Simulation summary

- BaCoF6 [R-3m], (11-20) surface, 10.9 Å film: HSE06 (remark: doubtful: the cell isn't fully relaxed) maximum spin magnetic moment on a single atom 3.588 Bohr magnetons
- (110)-oriented ReTl₂Cl₂Br₄ surface [C2/m, no. 12], 17.2 Å thick film: r2SCAN (remark: not the ground state) maximum spin magnetic moment on a single atom 2.039 Bohr magnetons